DFT results

At the DFT-HSE06 level, MnNi2Zn (100) in I4/mmm (7.5 Å thick) shows a work function of 4.28 eV.
According to HISS, a (100)-cut slab of MnNSiY (slab thickness of about 7 Å, indexed in the ordered cell, Mn atoms nearest the surface replaced with Ni) (remark: doubtful: this k-mesh is coarse for a metal) has a work function of 3.42 eV.
At the DFT-PBEsol level, AsCu4 (110) in I4/m (12.3 Å thick) shows a work function of 4.21 eV.
At the DFT-PBEsol level, Sb6Ti6Zr (10-11) in P6/mmm (4.3 Å thick) shows a work function of 4.35 eV.